DFT results

gas-phase ion-pair formation e⁻ + WOF4(NHMe2) → WOF4⁻ + HNMe2⁺ + e⁻ by ωB97M-V//ωB97X-D3(BJ) (remark: not checked against measurements) → thermodynamic threshold energy at 0 K 6.94 eV
Si(100)-(2×1) with OH-Si-Si-H dimers, all oriented the same way along the row, reaction O-H* + GaMe3 → O-GaMe2* + CH4 (first ligand exchange), surface supercell of 1.18 nm² by r2SCAN+rVV10 (remark: not checked against measurements; includes a rearrangement after desorption) → energy required to desorb the gaseous product -0.12 eV
clean W(100) surface, one impact of a neutral 8 eV He atom, normal incidence, impact parameters 1.46 and 1.59 Å to two top-layer W atoms, slab at 0 K, depth measured from the topmost host atom, positive inward by r2SCAN molecular dynamics (remark: one trajectory, not a mean) → instantaneous projectile kinetic energy (t = 24.5 fs) 1.37 eV, instantaneous projectile kinetic energy (t = 28 fs) 2.75 eV, instantaneous projectile kinetic energy (t = 37.1 fs) 5.81 eV, instantaneous projectile kinetic energy (t = 44.4 fs) 7.03 eV, instantaneous projectile kinetic energy (t = 47.9 fs) 7.15 eV, instantaneous projectile kinetic energy (t = 54.9 fs) 7.21 eV
gas-phase reaction MoCl(OiPr)4 → MoCl(OiPr)3 + OiPr by ωB97M-V//PBE0-D3(BJ) (remark: not checked against measurements) → BDE at 298 K 270.1 kJ mol⁻¹, G(products) − G(reactants) at 298 K and 1 bar 211 kJ mol⁻¹, G(products) − G(reactants) at 500 K and 1 bar 169 kJ mol⁻¹, G(products) − G(reactants) at 700 K and 1 bar 128 kJ mol⁻¹
gaseous Ir(Me-amd)(CO)⁻, doublet, rearranged, anion of: carbonyl(N,N'-dimethylacetamidinato)iridium by ωB97X-D3(BJ) → zero-point energy 3.777 eV
alpha-Al2O3 (space group R-3c), Sb on Al's site, net spin 1 μB at charge -3 and 0 μB at charge -4, in a metastable form at charge -4 by hybrid DFT (HSE06) (remark: one charge is never the lowest (negative U); an unsure charge correction) → (4−/3−) thermodynamic transition level above the valence band edge 7.87 eV, (4−/3−) thermodynamic transition level below the conduction band edge 0.24 eV
free-standing monolayer h-BN with a four-atom hole (one N and its three neighbours) whose 6 rim atoms are O-substituted, plus one adsorbed Ga atom, at the site where it adsorbs by r2SCAN+rVV10 (remark: this method missed its lab check) → d_⊥ from the sheet mid-plane 2.13 angstrom
an isolated pair of neutral Zr and Au atoms, lowest electronic state found, classical scattering by the repulsive part of the potential, by centre-of-mass energy by scalar-relativistic ωB97M-V (remark: not checked against measurements) → momentum-transfer cross section at 100 eV 5.15 Å², momentum-transfer cross section at 300 eV 3.39 Å², momentum-transfer cross section at 1000 eV 1.99 Å², momentum-transfer cross section at 3000 eV 1.11 Å²
amorphous In-Zn-O with In:Zn = 1:1, O atom (bonded to 3 In and 1 Zn; 3.05 Å from the defect) at an O vacancy (charge +2; the missing O was bonded to 2 In and 1 Zn; nearest metals In at 2.0 Å, In at 2.1 Å, Zn at 2.8 Å, Zn at 3.3 Å and Zn at 3.5 Å) by HSE06 on r2SCAN geometries (remark: such values missed their lab check; a learned potential made the glass; the sign means little, as η is near 1) → oxygen-17 quadrupolar coupling C_Q -2.32 MHz
entrance-channel complex of the gas-phase MoO2Cl2 + H2O2 → MoO2(OOH)Cl + HCl protolysis, total electron spin 0 by r2SCAN-D4//ωB97X-D3(BJ) (remark: not checked against measurements) → enthalpy at 298 K with respect to the infinitely separated reactants -37.5 kJ mol⁻¹
clean Pt(111) surface, Mo(C6H6)2 adsorbed, supercell area of 1.07 nm² by transition-state theory on optB88-vdW//r2SCAN+rVV10 (remark: not checked against measurements; crowded by its periodic images; its electronic state is in doubt; the adsorbed molecule has a nearly broken bond) → Arrhenius activation energy for molecular desorption (250 °C) 2.85 eV, log10[k_des,mol (s⁻¹)] at 150 °C -14.5, log10[k_des,mol (s⁻¹)] at 250 °C -8.0, log10[k_des,mol (s⁻¹)] at 350 °C -3.6, log10[k_des,mol (s⁻¹)] at 450 °C -0.5
gaseous RuH4, name: ruthenium tetrahydride by ωB97M-V//ωB97X-D3(BJ) → Ru 4d character of the orbital vacated on vertical ionization 100 %, r_rms of the orbital vacated on vertical ionisation 1.0 angstrom
gas-phase dissociative ionization e⁻ + MoOCl(OiPr) → MoCl(OiPr) + O⁺ + 2 e⁻ by r2SCAN-D4//ωB97X-D3(BJ) (remark: not checked against measurements) → thermodynamic threshold energy at 0 K 20.54 eV
gaseous CFCl2I⁺, doublet, cation of: dichlorofluoroiodomethane by ωB97X-D3(BJ) → C–F distance 1.311 angstrom, shortest centre–ligand C–Cl bond distance 1.702 angstrom, longest C–Cl distance from the central atom to a ligand 1.754 angstrom, C–I distance 2.205 angstrom, Cl-C-Cl bond angle 115 deg, minimum Cl-C-F angle 112 deg
Y6Pt13Ga4 (space group Im-3m), r2SCAN-relaxed structure by HSE06 + Boltzmann transport with a constant mean free path (remark: the same calculation in r2SCAN missed its lab check; the mean Hall coefficient's sign depends on the scattering that is assumed) → normal Hall coefficient at 295 K (low field, negative for n-type conduction) -1.98 ×10⁻¹⁰ m³/C
gas-phase dissociative electron attachment e⁻ + SiMe2(vinyl) → SiMe2 + C2H3⁻ by PBE0-D3(BJ)//ωB97X-D3(BJ) (remark: not checked against measurements) → thermodynamic threshold energy at 0 K 2.74 eV